compound, symmetry, case, method, remark, ionization potential [eV]
ordered Cs0.2Rb0.8F, C2/m, "(010) facet, d_slab = 8.0 Å", HSE, -, 6.61
Rb2TeO2F4, -, "(110) film, about 10 Å thick ({10-10} on the underlying hexagonal axes), with Cs for the outermost Rb", r²SCAN, -, 5.51
ZrSnO4, C2/c, "(010) facet, d_slab = 10.6 Å", DFT-LDA, -, 8.00
alpha-thorium(IV) chloride, -, "(100) facet, d_slab = 12.9 Å", HSE, -, 9.17
LaH2Cl, R-3m, "sheet, 3 layers", DFT-LDA, -, 6.23
CaAg2GeS4, I222, "(100) facet, d_slab = 16.9 Å", PBEsol+D3(BJ), -, 5.16
PbCdSnTe3, Imm2, "(100) facet, d_slab = 4.4 Å", vdW-DF2, -, 4.82
V2CdBr6, -, "Ti substituting for V in a sheet, 1 in 10", HSE, -, 5.63
EuH2 (europium dihydride), Pnma, "(010) facet, d_slab = 5.4 Å", HSE, -, 2.39
ordered In0.8Ga0.2As0.4Sb0.6, Imm2, "(100) facet, d_slab = 6.7 Å", r²SCAN, -, 4.84
Au5BiS4, P-1, "(100) facet, d_slab = 12.1 Å", HSE, doubtful: this k-mesh is coarse for a metal, 5.59
CdGeN2 (cadmium germanium nitride), -, "(010) slab, ≈14-Å-thick layer with the outermost Cd substituted by Hg, indices in the ordered crystal's lattice basis", r²SCAN, -, 6.06
ordered InP0.75As0.25, R3m, "(11-20) facet, d_slab = 4.2 Å", PBEsol+D3(BJ), -, 5.32
InSbSnS, R3m, "(11-20) facet, d_slab = 9.5 Å", HLE16, -, 5.67
LiBeAs, P63mc, "(11-20) facet, d_slab = 7.7 Å", PBEsol+D3(BJ), -, 3.85
HfSn2S3Se3, R3, "sheet, 3 layers", r2SCAN+D3(BJ), doubtful, 6.11
Li4IrO4, I4/m, "(110) facet, d_slab = 10.1 Å", r²SCAN, not the ground state, 4.49
KSnBr3, Cmcm, "(100) surface, 6.4 Å film", HSE, -, 4.57
NaTaN2, I-42d, "(110) surface, 3.8 Å film", GGA-PBEsol, -, 4.02
vacancy-ordered double perovskite K2TiCl6, Fm-3m, "(111) surface, 16.9 Å film", r2SCAN+rVV10, -, 7.02
Ga3Al2P5, C2, "(100) surface, 4.3 Å film", r²SCAN, -, 5.26
InNbO3, R-3, "isolated sheet, 1-layer", HSE12, -, 6.31
CdZn2S3, R3m, "(11-20) facet, d_slab = 5.8 Å", HSE, -, 6.73
Ba3In2Bi4, -, "(010) slab, ~7 Å thick, indexed on the ordered crystal's axes", HSE12s, doubtful: this k-mesh is coarse for a metal, 3.48
RbKCl2, Fm-3m, "(110) surface, 10.8 Å film", HSE, -, 6.39
TeSe2, C2, "isolated sheet, 2-layer slab", r2SCAN+D3(BJ), -, 5.39
SrWO4, -, "(010) film, about 12 Å thick (on the ordered crystal's own axes), with Se for the outermost O", HSE, -, 6.21
Bi2Se2Te, -, "Se-site S (SSe) (6-fold site) in a sheet, 1 of 14 replaced", r2SCAN+rVV10, doubtful, 5.68
Hf2PtSe4Te2, Cm, "isolated sheet, 1-layer", optB88-vdW, doubtful, 4.95
Cd2ZnS2Te, Imm2, "(010) surface, 8.4 Å film", HSE, -, 5.58
SrAuP, P-6m2, "(11-20) facet, d_slab = 8.6 Å", GGA-PBEsol, -, 3.58
FePb2C6N6, P-3, "isolated sheet, 2-layer slab", r²SCAN, -, 4.55